DFT results

At the DFT (LDA) level, Tm-substituted Pbca ZrO₂ (antipolar orthorhombic), Tm/(all cations) = 6.25%, compensating O vacancy site fraction = 1.56% (stress-free, one quasi-random Zr30Tm2O63 cell) (remark: not checked against measurements) shows an energy relative to the polar Pca21 phase of -8.9 meV per formula unit.
According to DFT (LDA), Ga/Gd co-doped rocksalt AlN with 4.17% Ga and 4.17% Gd on the cation sites (stress-free, one quasi-random Al44Ga2Gd2N48 cell) (remark: the same calculation in r2SCAN+rVV10 missed its lab check) has an energy relative to the wurtzite phase of 274.0 meV per formula unit.